First-principles data

r²SCAN+rVV10 with PBEsol's Born charges and ε∞ run on perovskite-phase SrTiO3 with 2 erbium substituted for titanium and 1 oxygen vacancy for every 4 formula units, lowest-energy configuration found, zero stress, space group Pm, pseudocubic axes a ≤ b ≤ c, single-domain response at 0 K and constant strain (remark: this method missed its lab check; omits the quantum motion that keeps real SrTiO3 non-polar) finished: lowest principal static permittivity = 18.1, middle principal static permittivity = 20.2, highest principal static permittivity = 27.2
PBEsol run on perovskite BaTiO3 with 5 Sn for Ti in 8 formula units, one quasi-random cell, stress-free, space group Amm2, pseudocubic axes a ≤ b ≤ c, single domain at 0 K and fixed strain (remark: the same calculation in r2SCAN+rVV10 missed its lab check) finished: lowest principal static permittivity = 26.1, middle principal static permittivity = 28.0, highest principal static permittivity = 30.2
r²SCAN+rVV10 with PBEsol's Born charges and ε∞ run on rutile TiO2, (110) film strained 50% of the way to the lattice of IrO2, space group Cmm2, the ideal rutile cell's axes a ≤ b, single domain at 0 K and fixed strain (remark: this method missed its lab check; the cell is polar, so this may be a frozen ferroelectric's response; undoped rutile TiO2 comes out much too soft) finished: lowest principal static permittivity = 166, middle principal static permittivity = 168, highest principal static permittivity = 197
r²SCAN+rVV10 with PBEsol's Born charges and ε∞ run on perovskite-type CaHfO3, (110) film, 0% epitaxial strain, P-1 phase, pseudocubic a ≤ b, monodomain, at constant strain and T = 0 K (remark: not checked against measurements) finished: lowest principal static permittivity = 23.0, middle principal static permittivity = 24.5, highest principal static permittivity = 37.9
r²SCAN+rVV10 with PBEsol's Born charges and ε∞ run on anatase-phase TiO2 with 2 Sr substituted for Ti and 2 O atoms removed in a cell of 8 formula units, stress-free P-1 cell, most stable atomic arrangement found, axes from the ideal anatase lattice (a ≤ b), evaluated for a single domain at 0 K with strain clamped (remark: this method missed its lab check; the anatase cell is probably only metastable; the anatase cell is partly reconstructed) finished: lowest principal static permittivity = 11.7, middle principal static permittivity = 14.8, highest principal static permittivity = 17.9
PBEsol run on rutile TiO2 with 1 Al for Ti and 1 Ta for Ti in 8 formula units, lowest arrangement found, (110) film clamped to the lattice of IrO2, space group Cm, the ideal rutile cell's axes a ≤ b, single domain at 0 K and fixed strain (remark: the same calculation in r2SCAN+rVV10 missed its lab check; for one orientation of the dopants; the cell is polar, so this may be a frozen ferroelectric's response; undoped rutile TiO2 comes out much too soft) finished: lowest principal static permittivity = 71.6, middle principal static permittivity = 199, highest principal static permittivity = 300
LDA run on perovskite BaZrO3, (110) film at -2% biaxial strain, space group Imma, pseudocubic axes a ≤ b, single domain at 0 K and fixed strain (remark: not checked against measurements) finished: lowest principal static permittivity = 34.1, middle principal static permittivity = 40.9, highest principal static permittivity = 47.4
LDA run on rutile TiO2 with 2 Al_Ti and 1 V_O per 16-f.u. cell, lowest arrangement found, (101) film at 0% biaxial strain, space group Fmm2, the ideal rutile cell's axes, single domain at 0 K and fixed strain (remark: the same calculation in r2SCAN+rVV10 missed its lab check; functionals give different space groups; for one orientation of the dopants; the cell is polar, so this may be a frozen ferroelectric's response; undoped rutile TiO2 comes out much too soft) finished: lowest principal static permittivity = 60.1, middle principal static permittivity = 102, highest principal static permittivity = 432
r²SCAN+rVV10 with PBEsol's Born charges and ε∞ run on anatase-phase TiO2 with 4 Al substituted for Ti and 2 O atoms removed in a cell of 8 formula units, stress-free P1 cell, most stable atomic arrangement found, axes from the ideal anatase lattice (a ≤ b), evaluated for a single domain at 0 K with strain clamped (remark: this method missed its lab check; the anatase cell is probably only metastable; the anatase cell is partly reconstructed) finished: lowest principal static permittivity = 10.7, middle principal static permittivity = 15.9, highest principal static permittivity = 22.0
LDA run on rutile TiO2 with 2 Ti replaced by Sb and 2 O by N in a supercell of 8 formula units, lowest-energy ordering found, stress-free Imm2 structure, ideal rutile setting with a ≤ b, clamped single-domain response at 0 K (remark: the same calculation in r2SCAN+rVV10 missed its lab check; functionals disagree on whether it's polar; the cell is polar, so this may be a frozen ferroelectric's response; undoped rutile TiO2 comes out much too soft) finished: lowest principal static permittivity = 58.1, middle principal static permittivity = 85.8, highest principal static permittivity = 313
r²SCAN+rVV10 with PBEsol's Born charges and ε∞ run on rutile-phase TiO2, (110) film at -1% biaxial strain, space group Imma, the ideal rutile cell's axes a ≤ b, single domain at 0 K and fixed strain (remark: this method missed its lab check; undoped rutile TiO2 comes out much too soft) finished: lowest principal static permittivity = 97.7, middle principal static permittivity = 213, highest principal static permittivity = 213
PBEsol run on perovskite BaTiO3 with 1 Hf for Ti in 8 formula units, stress-free, space group R3m, pseudocubic axes a ≤ b ≤ c, single domain at 0 K and fixed strain (remark: the same calculation in r2SCAN+rVV10 missed its lab check; the cell is polar, so this may be a frozen ferroelectric's response) finished: lowest principal static permittivity = 32.4, middle principal static permittivity = 51.2, highest principal static permittivity = 51.2
LDA run on perovskite-type NaTaO3, Pnma cell relaxed at zero pressure then held fixed, pseudocubic frame with a ≤ b ≤ c, single-domain state at 0 K (remark: the same calculation in r2SCAN+rVV10 missed its lab check; the soft mode is very sensitive to the pseudopotentials) finished: lowest principal static permittivity = 97.6, middle principal static permittivity = 116, highest principal static permittivity = 122
LDA run on perovskite-phase SrTiO3 with 1 indium and 1 tantalum co-substituted for titanium in every 8 formula units, T = 0 K, single domain, strain fixed at the zero-stress geometry, most favorable configuration found, SG Cm, pseudocubic a ≤ b ≤ c (remark: the same calculation in r2SCAN+rVV10 missed its lab check; a very soft mode makes the permittivity uncertain along one axis; functionals give different space groups; the cell is polar, so this may be a frozen ferroelectric's response; omits the quantum motion that keeps real SrTiO3 non-polar) finished: lowest principal static permittivity = 77.3, middle principal static permittivity = 232, highest principal static permittivity = 890
r²SCAN+rVV10 with PBEsol's Born charges and ε∞ run on perovskite-type BaSnO3, (110) film at -2% biaxial strain, space group Cmmm, pseudocubic axes a ≤ b, single domain at 0 K and fixed strain (remark: not checked against measurements; functionals give different space groups) finished: lowest principal static permittivity = 15.6, middle principal static permittivity = 16.9, highest principal static permittivity = 18.9
r²SCAN+rVV10 with PBEsol's Born charges and ε∞ run on perovskite-phase SrHfO3 with 1 gallium and 1 tantalum co-substituted for hafnium in every 8 formula units, lowest arrangement found, stress-free, space group P-1, pseudocubic axes a ≤ b ≤ c, single domain at 0 K and fixed strain (remark: this method missed its lab check) finished: lowest principal static permittivity = 26.0, middle principal static permittivity = 29.0, highest principal static permittivity = 37.9
PBEsol run on rutile TiO2 with 1 La for Ti and 1 P for Ti in 8 formula units, lowest arrangement found, stress-free, space group P1, the ideal rutile cell's axes a ≤ b, single domain at 0 K and fixed strain (remark: the same calculation in r2SCAN+rVV10 missed its lab check; the rutile cell is partly reconstructed; undoped rutile TiO2 comes out much too soft) finished: lowest principal static permittivity = 14.7, middle principal static permittivity = 26.7, highest principal static permittivity = 33.3
LDA run on perovskite-type SrHfO3, single-domain Pnma film, (001) epitaxy, isotropic in-plane strain +1%, pseudocubic b ≥ a, lattice vectors held fixed, 0 K (remark: not checked against measurements) finished: lowest principal static permittivity = 27.6, middle principal static permittivity = 28.0, highest principal static permittivity = 33.2
r²SCAN+rVV10 with PBEsol's Born charges and ε∞ run on Ruddlesden-Popper Sr4Ti3O10, (001) film at +3% biaxial strain, space group Aea2, the ideal Ruddlesden-Popper cell's axes a ≤ b, single domain at 0 K and fixed strain (remark: this method missed its lab check; the Ruddlesden-Popper cell can't hold tilts that may lower it; the cell is polar, so this may be a frozen ferroelectric's response) finished: lowest principal static permittivity = 26.0, middle principal static permittivity = 38.9, highest principal static permittivity = 67.5
PBEsol run on (110)-oriented SrTiO3/BaZrO3 perovskite superlattice, 2 and 2 cation planes in turn, stress-free, space group P2, pseudocubic axes a ≤ b, single domain at 0 K and fixed strain (remark: the same calculation in r2SCAN+rVV10 missed its lab check; the cell is polar, so this may be a frozen ferroelectric's response; omits the quantum motion that keeps real SrTiO3 non-polar) finished: lowest principal static permittivity = 35.6, middle principal static permittivity = 66.8, highest principal static permittivity = 116
LDA run on Ruddlesden–Popper (RP) compound Sr2ZrO4, (001) film at -2% biaxial strain, space group Pbca, the ideal Ruddlesden-Popper cell's axes a ≤ b, single domain at 0 K and fixed strain (remark: not checked against measurements) finished: lowest principal static permittivity = 14.2, middle principal static permittivity = 22.5, highest principal static permittivity = 31.0
LDA run on perovskite-type LaAlO3, (110) film, +2% epitaxial strain, C2/c phase, pseudocubic a ≤ b, monodomain, at constant strain and T = 0 K (remark: not checked against measurements) finished: lowest principal static permittivity = 24.4, middle principal static permittivity = 27.6, highest principal static permittivity = 31.3
PBEsol run on rutile cell of 8 TiO2 formula units in which silicon replaces 1 of the titanium atoms, (101) film coherently strained to IrO2, space group P-1, ideal rutile axes, single domain, T = 0 K, constant strain (remark: the same calculation in r2SCAN+rVV10 missed its lab check; undoped rutile TiO2 comes out much too soft) finished: lowest principal static permittivity = 76.0, middle principal static permittivity = 105, highest principal static permittivity = 157
PBEsol run on periodic stack of TiO2 and SnO2 (100) layers sharing one rutile lattice, 3 and 1 cation planes in turn, stress-free, space group P2, the ideal rutile cell's axes, single domain at 0 K and fixed strain (remark: the same calculation in r2SCAN+rVV10 missed its lab check; functionals disagree on whether it's polar; the cell is polar, so this may be a frozen ferroelectric's response; undoped rutile TiO2 comes out much too soft) finished: lowest principal static permittivity = 39.2, middle principal static permittivity = 60.9, highest principal static permittivity = 128
r²SCAN+rVV10 with PBEsol's Born charges and ε∞ run on a (101) superlattice of rutile TiO2 and ZrO2, 1 and 1 cation planes in turn, stress-free, space group Pc, the ideal rutile cell's axes, single domain at 0 K and fixed strain (remark: this method missed its lab check; the cell is polar, so this may be a frozen ferroelectric's response; undoped rutile TiO2 comes out much too soft) finished: lowest principal static permittivity = 40.1, middle principal static permittivity = 52.6, highest principal static permittivity = 61.7
LDA run on Hf-alloyed SrTiO3 perovskite with 1 Hf on the Ti sublattice per 4 formula units, monodomain P1 phase in a (001) film, misfit strain u_m = +1%, pseudocubic axes a ≤ b, constant-strain conditions, T = 0 K (remark: the same calculation in r2SCAN+rVV10 missed its lab check; for one orientation of the dopants; the cell is polar, so this may be a frozen ferroelectric's response; omits the quantum motion that keeps real SrTiO3 non-polar) finished: lowest principal static permittivity = 64.7, middle principal static permittivity = 68.7, highest principal static permittivity = 80.7
r²SCAN+rVV10 with PBEsol's Born charges and ε∞ run on perovskite-phase SrTiO3 with 1 gallium substituted for titanium and 1 hydrogen interstitial for every 8 formula units, lowest-energy configuration found, zero stress, space group Pm, pseudocubic axes a ≤ b ≤ c, single-domain response at 0 K and constant strain (remark: this method missed its lab check; a very soft mode makes the permittivity uncertain along one axis; functionals disagree over twofold along one direction; functionals disagree on whether it's polar; the cell is polar, so this may be a frozen ferroelectric's response; its symmetry isn't settled; omits the quantum motion that keeps real SrTiO3 non-polar) finished: lowest principal static permittivity = 104, middle principal static permittivity = 120, highest principal static permittivity = 4880
PBEsol run on rutile TiO2 with 1 Ti replaced by Sr and 2 O by F in a supercell of 16 formula units, stress-free P1 phase, most stable arrangement tested, ideal rutile frame with a ≤ b, single-domain state at fixed strain and 0 K (remark: the same calculation in r2SCAN+rVV10 missed its lab check; the rutile cell can't hold a distortion that may lower it; the cell is polar, so this may be a frozen ferroelectric's response; undoped rutile TiO2 comes out much too soft) finished: lowest principal static permittivity = 56.9, middle principal static permittivity = 155, highest principal static permittivity = 275
LDA run on a (100) superlattice of rutile TiO2 and SiO2, 7 and 1 cation planes in turn, stress-free, space group P2/m, the ideal rutile cell's axes, single domain at 0 K and fixed strain (remark: the same calculation in r2SCAN+rVV10 missed its lab check; undoped rutile TiO2 comes out much too soft) finished: lowest principal static permittivity = 59.3, middle principal static permittivity = 88.6, highest principal static permittivity = 186
r²SCAN+rVV10 with PBEsol's Born charges and ε∞ run on periodic stack of TiO2 and SiO2 (101) layers sharing one rutile lattice, 1 and 1 cation planes in turn, stress-free, space group P21, the ideal rutile cell's axes, single domain at 0 K and fixed strain (remark: this method missed its lab check; the cell is polar, so this may be a frozen ferroelectric's response; undoped rutile TiO2 comes out much too soft) finished: lowest principal static permittivity = 31.7, middle principal static permittivity = 91.0, highest principal static permittivity = 106
PBEsol run on periodic stack of TiO2 and SiO2 (001) layers sharing one rutile lattice, 3 and 1 cation planes in turn, stress-free, space group Amm2, the ideal rutile cell's axes a ≤ b, single domain at 0 K and fixed strain (remark: the same calculation in r2SCAN+rVV10 missed its lab check; the cell is polar, so this may be a frozen ferroelectric's response; undoped rutile TiO2 comes out much too soft) finished: lowest principal static permittivity = 37.2, middle principal static permittivity = 44.8, highest principal static permittivity = 101
PBEsol run on Be-alloyed rock-salt MgO containing 2 Be in place of Mg per 16 formula units, one quasi-random cell, (001) film at 0% biaxial strain, space group Cm, pseudocubic axes a ≤ b, single domain at 0 K and fixed strain (remark: the same calculation in r2SCAN+rVV10 missed its lab check; r2SCAN+rVV10 misses the rise in permittivity seen in real (Be,Mg)O films) finished: lowest principal static permittivity = 9.72, middle principal static permittivity = 10.4, highest principal static permittivity = 10.9